| compound | symmetry | system | theory | remark | result |
|---|---|---|---|---|---|
| MgFeRhPt | F-43m | Ag substitutional on Rh (Ag_Rh), site fraction 1/8 | GGA-PBEsol | - | substitution energy 0.8 eV |
| PdTe | R3m | - | HSE06 hybrid DFT | - | electronic density of states near the Fermi level (within about 0.2 eV) 0.362 states/eV per atom |
| Ta2WMo8(001) surface | C2/m | 20.5-Å-thick slab | r2SCAN meta-GGA | - | nearest-neighbor distance averaged over all atoms 2.680 Å; separation of the film's two opposite outermost atomic planes 19.49 Å; minimum interatomic distance 2.501 Å |
| InGa2As2Sb(100) surface | Imm2 | 4.2-Å-thick slab | HSE06 hybrid DFT | - | electron affinity χ 3.5 eV |
| Ba4SbTe2Br | I4/mmm | neutral vacancy on the Sb sublattice (V_Sb), 40-atom host supercell | HSE06 hybrid DFT | - | calculated largest eigenvalue gap in the neighborhood of the Fermi level 0.933 eV; calculated energy separation between the highest filled and lowest empty states 0.000 eV |
| Sc2Pt4AlGe | Amm2 | neutral Pt vacancy (next to 1 Al, 2 Ge, 4 Pt and 4 Sc), 24-atom cell, from the pure elements | rSCAN | doubtful: it includes the strain energy of another functional's geometry | defect formation energy 2.2 eV |
| BaGaAlS4 | P4/nbm | neutral Ga antisite on the Al site (Ga_Al), supercell size: 28 atoms, reference: pure elements | GGA-PBEsol | - | defect formation energy 1.0 eV |
| Ni3AlZn2Ga | C2/m | - | GGA-PBEsol | - | formation energy -0.3 eV atom⁻¹ |
| Ca2Ni3O8 | C2/m | - | DFT-LDA | - | calculated E_gap 0.5 eV |
| GaAl3N3P | Cm | neutral vacancy on the N sublattice (V_N) (site 6 of 6), 32-atom host supercell | r2SCAN meta-GGA | - | avg. 1NN radial relaxation around the defect (+ outward, − inward) -0.032 Å; maximum host-atom displacement 0.283 Å |
| β-PbO2 | P42/mnm | Rh substitutional on Pb (Rh_Pb), site fraction 1/8 | MS0 | doubtful | net spin magnetic moment per cell 1.074 μ_B |
| Y2CI2 | P-3m1 | sheet, 2 layers | HSE12s+SOC | - | calculated minimum direct band gap 1.559 eV; hole conductivity effective mass (directional harmonic mean) 0.286 m₀ |
| W2Mo3AlN6 | P3m1 | neutral vacancy on the W sublattice (V_W) (site 1 of 2), supercell size: 48 atoms, reference: pure elements | DFT-LDA | doubtful: it includes the strain energy of another functional's geometry | defect formation energy 1.5 eV |
| Ag2Cu5(100) surface | I4/mmm | 5.5-Å-thick slab | MACE-MPA-0 (machine-learned potential) | - | surface energy γ 1.1 J m⁻² |
| SrTl2O2 | R-3m | - | rVV10 | without LO-TO splitting | ω_max(Γ) 400 cm-1 |
| Y2FeNiGe4 | Amm2 | (010) surface, 10.2 Å film | GGA-PBEsol | doubtful: the cells may differ in a second way, such as a distortion that only some of them made, so their differences needn't come from the stated change | E_vac − EF 4.1 eV |
| KEuPdO3 | C2/m | (100) surface, 12.6 Å film | HISS | - | maximum spin magnetic moment on a single atom 5.971 μ_B |
| SrScPt2Zn | I-4m2 | (100) surface, 6.3 Å film | HSE06 hybrid DFT | doubtful: it includes the strain energy of another functional's geometry | surface energy γ 1.0 J m⁻² |
| Ca2AgCu2 | C2/c | - | GGA-PBEsol | - | mean atomic volume 21 A^3/atom |
| CdSn8 | I4/mmm | - | SevenNet-0 (machine-learned potential) | doubtful: it relaxed to a cell whose proportions differ from the given one's by over 8% | mean atomic volume 28 A^3/atom |
| ScCu5Ga7 | Cm | Al substitutional on Ga (Al_Ga) (next to 4 Cu, 9 Ga and 1 Sc), site fraction 1/14 | r2SCAN meta-GGA | - | electronic density of states near the Fermi level (within about 0.4 eV) 0.248 states/eV per atom |
| FeSi-type CrGe | - | - | SevenNet-0 (machine-learned potential) | - | formation energy -0.1 eV atom⁻¹ |
| TiPtCuAl | F-43m | neutral Ti antisite on the Pt site (Ti_Pt), 32-atom host supercell | vdW-DF3-opt1 | - | electronic density of states near the Fermi level (within about 0.4 eV) 0.661 states/eV per atom |
| Mg3Ni4P4 | C2/m | Co substitutional on Ni (Co_Ni), site fraction 1/12 | HSE06 hybrid DFT | - | electronic density of states near the Fermi level (within about 0.4 eV) 0.281 states/eV per atom |
| Co2AsTe2 | P63/mmc | - | r2SCAN+rVV10 | - | mean atomic volume 19 A^3/atom |
| Ti8Ni2CuAg | I4/mmm | - | HSE06 hybrid DFT | - | longitudinal wave velocity of the polycrystalline aggregate 5.890 km s⁻¹; transverse wave speed cT in a polycrystalline solid 2.993 km s⁻¹; Debye temperature from elastic constants 401.8 K |
| ordered MgIn4.5Ga0.5 | P4/mmm | Sn substitutional on In (Sn_In) (site 1 of 4), doped with 11.1% tin | GGA-PBEsol | - | electronic density of states near the Fermi level (within about 0.4 eV) 0.493 states/eV per atom |
| Cs2RbCr3Se6 | Cm | - | GGA-PBEsol | doubtful | electron band mass 0.43 m₀ |
| Hf2CrN3 | Immm | - | r2SCAN meta-GGA | - | magnetization M 0.4 μB/atom |
| Co2Cu5(100) surface | Immm | 4.9-Å-thick slab | r2SCAN meta-GGA | - | surface energy γ 1.9 J m⁻² |
| ordered Cd0.2Hg0.8Se0.2Te0.8 | Imm2 | - | PET-OMAD-S+D3(BJ) (machine-learned potential) | without LO-TO splitting | ω_max(Γ) 164 cm-1 |
| NbNi3 | R-3m | - | GGA-PBEsol | - | elastic tensor component C33 372.8 GPa; elastic tensor component C44 70.59 GPa; Hill-averaged Poisson ratio 0.327; longitudinal wave velocity of the polycrystalline aggregate 6.152 km s⁻¹; transverse wave speed cT in a polycrystalline solid 3.119 km s⁻¹; Debye temperature from elastic constants 455.6 K |